DFT results

With r2SCAN+rVV10, we obtain for MgPTe3 (C2/m) a calculated smallest direct gap including spin–orbit coupling (SOC) of 1.09 eV. Calculations on C6H15CdN9O3 (Cc, No. 9) with r2SCAN+rVV10 yield a V_zz at the Cd nucleus of -12.1 ×10²¹ V/m² and an asymmetry parameter η of the Cd EFG tensor of 0.88.